beta-Ga₂O₃ (#12), nearest-neighbor Sn_{Ga}–C_{O} pair, charge -1, on the O site with 4 Ga at 1.87 to 2.07 Å and the Ga site with 6 O at 1.94 to 2.07 Å, atom: Sn with 1 C at 2.06 Å and 5 O at 2.06 to 2.21 Å, part of the defect | r2SCAN ΔSCF (remark: such values missed their lab check, which had only other elements) | Sn 3d BE shift referenced to the tin-on-gallium defect with charge +1: -1.73 eV | Sn 3d initial-state CLS vs. Sn_Ga (q = +1): -1.50 eV | final-state screening term in ΔEB(Sn 3d) relative to Sn_Ga(q = +1): -0.23 eV